Calculated properties

An O atom (bonded to 1 Ga and 3 Zn; 2.78 Å from the defect) at an O vacancy (charge 0; the missing O was bonded to 2 In and 1 Ga; nearest metals In at 1.5 Å, Ga at 1.7 Å, In at 2.5 Å, Zn at 3.2 Å and In at 3.5 Å) in amorphous InGaZnO4 of low density (5.53 g/cm³) was studied in r²SCAN (remark: not checked against measurements; a learned potential made the glass; with the core hole its sign may differ), where its initial-state O 1s core-level binding energy shift relative to the O average in the defect-free film equals 0.10 eV and its O 1s binding energy shift in the initial-state approximation, relative to the same atom without the defect equals -0.06 eV.